Calculated properties

Compound & Symmetry & System & Theory & Remark & ΔE$_{sub}$ [eV] \\
\hline
Mo6BiSe8 & R-3 & W substituting for Mo, 1 in 12 & DFT (PBEsol) & - & 0.5 \\
ordered HfSnS$_{3.5}$Se$_{0.5}$ & Pm & bismuth-for-tin substitution (BiSn) (next to 4 S and 2 Se), 1 in 4 & r²SCAN+rVV10 & doubtful & 1.1 \\
potassium plumbate & Cmc2$_1$ & nitrogen-for-oxygen substitution (NO) (next to 2 Pb), 1 in 18 & DFT-LDA & doubtful: it includes the strain energy of another functional's geometry & 4.7 \\
chalcopyrite cadmium germanium phosphide & I-42d & lead-for-germanium substitution (PbGe), 1 in 8 & PBEsol+D3(BJ) & doubtful: it includes the strain energy of another functional's geometry & 1.2 \\
Y$_4$Rh & I-42d & palladium-for-rhodium substitution (PdRh), 1 in 6 & hybrid DFT (HSE06) & doubtful & 0.6 \\
Ni$_2$In$_3$ & P-3m1 & ruthenium-for-nickel substitution (RuNi), 1 in 12 & MACE-MPA-0 (machine-learned potential) & - & 0.4 \\
Y$_4$SiAsS$_2$ & P2/m & germanium-for-silicon substitution (GeSi), 1 in 4 & DFT-LDA & doubtful: it includes the strain energy of another functional's geometry & -0.3 \\
beryllium telluride & P4$_2$/mnm & iodine-for-tellurium substitution (ITe), 1 in 16 & SCAN & doubtful: it includes the strain energy of another functional's geometry & 2.1 \\
HfWO$_5$ & Cc & tantalum-for-tungsten substitution (TaW), 1 in 4 & DFT (PBEsol) & - & -0.7 \\
Y$_5$SnS$_4$ & I4/m & bromine-for-sulfur substitution (BrS), 1 in 12 & optB88-vdW & doubtful: it includes the strain energy of another functional's geometry & 1.8 \\
ordered Zr$_{0.5}$Ti$_{0.5}$Te$_2$ & P2/m & sodium-for-titanium substitution (NaTi), 1 in 4 & r²SCAN+SOC & doubtful: it includes the strain energy of another functional's geometry & 1.9 \\
Ti$_2$Mo$_4$Si$_5$ & C2/c & arsenic-for-silicon substitution (AsSi) (next to 6 Mo, 3 Si and 1 Ti), 1 in 20 & DFT (PBEsol) & doubtful: it relaxed to a cell whose proportions differ from the given one's by over 8% & 0.8 \\
Ca$_2$PtZn$_3$Ga$_4$ & P-4m2 & sodium-for-calcium substitution (NaCa), 1 in 8 & hybrid DFT (HSE06) & doubtful & 1.5 \\
Pb$_3$HfZr$_2$O$_9$ & P3m1 & tin-for-lead substitution (SnPb) (site 3 of 3), 1 in 9 & WC & doubtful: it includes the strain energy of another functional's geometry & 0.2 \\
Sr$_2$Ir$_2$GaGe & P4mm & indium-for-germanium substitution (InGe), 1 in 4 & hybrid DFT (HSE06) & - & 0.9 \\
Fe$_4$NiAl$_5$ & P4/mmm & gold-for-nickel substitution (AuNi), 1 in 4 & DFT (PBEsol) & - & 0.8 \\
HfZr$_2$SnSe$_8$ & P-3m1 & vanadium-for-hafnium substitution, 1 in 4 & r²SCAN+D3(BJ) & - & 2.8 \\
Zr$_4$WZn$_3$ & P4/mmm & nickel-for-zinc substitution (NiZn) (next to 1 W, 5 Zn and 8 Zr), 1 in 12 & SevenNet-l3i5 (machine-learned potential) & doubtful: it relaxed to a cell whose proportions differ from the given one's by over 8% & 0.0 \\
Ni2Ge & P63/mmc & Pd substituting for Ni (11-fold site), 1 in 24 & DFT-LDA & - & 0.4 \\
Ba$_4$Mg$_3$ & Cmmm & lead-for-magnesium substitution (PbMg), 1 in 12 & DFT (r2SCAN) & - & -1.4 \\
Sr$_3$Al$_2$Ge$_4$ & C2/m & mercury-for-aluminum substitution (HgAl), 1 in 6 & DFT (r2SCAN) & - & 0.6 \\
yttrium pentaphosphide & P2$_1$/m & hafnium-for-yttrium substitution (HfY), 1 in 6 & MACE-MPA-0 (machine-learned potential) & - & 1.2 \\
Pt$_2$AgB & P2$_1$/m & lead-for-silver substitution (PbAg), 1 in 8 & r²SCAN+rVV10+SOC & doubtful: it includes the strain energy of another functional's geometry & 0.7 \\
CuGa3Al2O8 & Imm2 & S substituting for O (next to 2 Al and 2 Ga), 1 in 16 & rMS-RPBEl & doubtful: it includes the strain energy of another functional's geometry & 3.2 \\
Sc$_4$ZrNi$_2$Bi & Fmmm & silver-for-bismuth substitution (AgBi), 1 in 4 & hybrid DFT (HSE06) & - & 1.4 \\
ordered CdS$_{0.6}$Se$_{0.4}$ & Cm & arsenic-for-sulfur substitution (AsS) (site 1 of 2), 1 in 9 & DFT (PBEsol) & - & 2.3 \\
Cr3Si-type triniobium aluminide & - & antimony-for-aluminum substitution (SbAl), 1 in 8 & PET-OMat-S (machine-learned potential) & - & -0.4 \\
antiperovskite Sc$_3$InN & - & tungsten-for-indium substitution (WIn), 1 in 8 & hybrid DFT (HSE06) & doubtful: it includes the strain energy of another functional's geometry & 2.5 \\
ScSbSe$_2$Te & P1 & chlorine-for-tellurium substitution (ClTe) (next to 2 Sb and 1 Sc), 1 in 6 & r²SCAN+D3(BJ)-ATM & - & -0.2 \\
Hf$_6$VBi$_2$ & P31m & phosphorus-for-bismuth substitution (P$_{Bi}$), 1 in 6 & hybrid DFT (HSE06) & - & -1.7 \\
VRuCoSi$_3$ & R3m & palladium-for-ruthenium substitution (Pd$_{Ru}$), 1 in 4 & PET-OMAD-S (machine-learned potential) & - & 0.0 \\
VPd$_2$Ag & P4/mmm & platinum-for-palladium substitution (Pt$_{Pd}$), 1 in 16 & DFT (PBEsol) & - & -0.4 \\